Crystal  Space group  System  Functional  Remark  Result
Zr3PdNi3As4  #6  -  DFT (r2SCAN)  -  DOS within ~0.4 eV of EF 0.342 states/eV per atom
ordered In0.625Ga0.375P0.5As0.5  #8  (010) biaxial strain, ε = +1%  DFT (PBEsol)  doubtful: the gap is so narrow that the bands may be crossed or inverted  calculated E_gap 0.08 eV
ordered Cd0.4Hg0.6Te  #119  -  PET-OMat-S+D3(BJ) (machine-learned potential)  -  enthalpy of formation -0.19 eV/atom
As2SSe2  C2/m  at 0.5 GPa  vdW-DF-cx  -  volume 22.9 Å^3/atom
Sn4ZnTe5  #79  -  hybrid DFT (HSE06)  doubtful: it includes the strain energy of another functional's geometry  enthalpy of formation -0.25 eV/atom
Ba2Cu2BiAs  #51  -  PET-MAD-S 1.6 (machine-learned potential)  -  ΔE relative to the P-6m2 ordered structure (0% unlike pairs) -9.626 meV atom⁻¹
C20H18  #5  (001) biaxial strain, ε = +2.4%  rVV10  -  calculated E_gap 2.81 eV
Co4NiVS8  R3m  +2% biaxial strain in the (0001) plane  hybrid DFT (HSE06)  doubtful: the step to a band edge, which was taken from another method's bands, may not hold here  calculated E_gap 0.16 eV